With DFT (LDA), we obtain for the (10-10) surface of Ag5Se (P-62m) (13.1 Å film) a work function Φ of 5.24 eV.